DFT results

Compound	System	Theory	Remark	in-plane film strain due to the basal lattice mismatch (positive if tensile) [%]	in-plane epitaxial strain applied through c (positive for tension) [%]
rutile cell of 8 TiO2 formula units with 2 Ti replaced with Al and 1 O atom removed	film orientation: (101), in-plane lattice: clamped to MoO2, space group: P1, configuration: lowest in energy found	DFT (PBEsol)	not checked against measurements; the film keeps a shear from its dopants' order	6.54	-5.91